r2SCAN meta-GGA predicts that orthorhombic PbNa4F6 (No. 63) has an energy offset between the first and second valence bands of 0.00 eV.

r2SCAN meta-GGA gives trigonal SrHfAs2O8 (No. 147) an energy offset between the first and second valence bands of 0.26 eV.

r2SCAN+rVV10 predicts that rhombohedral HgTl3K3Br8 (No. 166) has an energy offset between the first and second valence bands of 0.10 eV.

r2SCAN meta-GGA predicts that orthorhombic BeFrF3 (No. 62) has an energy offset between the first and second valence bands of 0.00 eV.

r2SCAN meta-GGA gives CaTiF6 (Fm-3m) an energy offset between the first and second valence bands of 0.00 eV.

r2SCAN meta-GGA predicts that cubic SnFeNbLi (No. 216) has an energy offset between the first and second valence bands of 0.00 eV.

r2SCAN+rVV10 predicts that monoclinic Cd2Rb2Po2S (No. 12) has an energy offset between the first and second valence bands of 0.04 eV.

r2SCAN+rVV10 predicts that monoclinic CaCsAsS4 (No. 11) has an energy offset between the first and second valence bands of 0.02 eV.

r2SCAN meta-GGA predicts that monoclinic HfCu2S3 (No. 12) has an energy offset between the first and second valence bands of 0.08 eV.

r2SCAN meta-GGA gives Bi2ZnPdO6 (R3) an energy offset between the first and second valence bands of 0.30 eV.

r2SCAN+rVV10 predicts that monoclinic C15H17NO5S2 (No. 4) has an energy offset between the first and second valence bands of 0.00 eV.

r2SCAN meta-GGA predicts that monoclinic UAc2As2N2 (No. 12) has an energy offset between the first and second valence bands of 0.52 eV.

r2SCAN+rVV10 gives monoclinic C3H5N7O2 (No. 9) an energy offset between the first and second valence bands of 0.00 eV.

r2SCAN+rVV10 gives monoclinic ScCd2RbBr8 (No. 12) an energy offset between the first and second valence bands of 0.00 eV.

r2SCAN meta-GGA gives tetragonal AlLuO3 (No. 140) an energy offset between the first and second valence bands of 0.00 eV.

r2SCAN+rVV10 gives monoclinic SnPb2Cl8 (No. 12) an energy offset between the first and second valence bands of 0.00 eV.

r2SCAN meta-GGA gives monoclinic V2CdO6 (No. 12) an energy offset between the first and second valence bands of 0.05 eV.

r2SCAN+rVV10 gives monoclinic C15H16N2O5 (No. 4) an energy offset between the first and second valence bands of 0.13 eV.

r2SCAN+rVV10 gives monoclinic Ag3RbGeS4 (No. 11) an energy offset between the first and second valence bands of 0.09 eV.

r2SCAN meta-GGA predicts that orthorhombic CuBiOS (No. 20) has an energy offset between the first and second valence bands of 0.00 eV.

r2SCAN+rVV10 predicts that C9H8Br2O (P21/c) has an energy offset between the first and second valence bands of 0.00 eV.

r2SCAN+rVV10 gives orthorhombic LiK2GeBr5 (No. 36) an energy offset between the first and second valence bands of 0.09 eV.

r2SCAN+rVV10 gives triclinic C7H10I2N2OSe (No. 2) an energy offset between the first and second valence bands of 0.11 eV.

r2SCAN meta-GGA gives orthorhombic PtP2O6 (No. 53) an energy offset between the first and second valence bands of 0.00 eV.